1. vacant O site near the interface of amorphous Al2O3 on bixbyite-phase In2O3(001), within a-Al2O3, 3.0 Å beyond interface 1, first shell of 3 Al: hybrid DFT (HSE06) (remark: one site in one model; one charge is only metastable; this method missed its lab check) transition level above valence band of bixbyite In2O3 (+1/0) 2.79 eV, transition level below conduction band of bixbyite In2O3 (+1/0) -0.19 eV, transition level above valence band of amorphous Al2O3 (+1/0) 2.84 eV, transition level below conduction band of amorphous Al2O3 (+1/0) 2.60 eV